Simulation summary

Zn2SSe (P63mc, no. 186)
functional: optB88-vdW
enthalpy of formation: -0.8 eV per atom